{"compound": "Y₅Ge₃", "space_group": "P6₃/mcm", "system": "Hf replacing Y (HfY) (8-fold site), on 1 of 20 sublattice sites", "method": "r2SCAN", "substitution energy [eV]": 0.9}
{"compound": "Zr₂Si (dizirconium silicide)", "space_group": "I4/mcm", "system": "Nb replacing Si (NbSi), on 1 of 8 sublattice sites", "method": "PET-OMAD-S (machine-learned potential)", "substitution energy [eV]": 3.4}
{"compound": "VWSi4", "space_group": "P4/mmm", "system": "Ge substituting for Si (next to 5 Si, 1 V and 4 W), 1 in 16", "method": "r²SCAN-L", "remark": "doubtful: it includes the strain energy of another functional's geometry", "substitution energy [eV]": 0.7}
{"compound": "Mn5Si3-type Zr5Si3", "space_group": "P63/mcm", "system": "Au substituting for Zr (8-fold site), 1 in 20", "method": "PBEsol", "substitution energy [eV]": 1.7}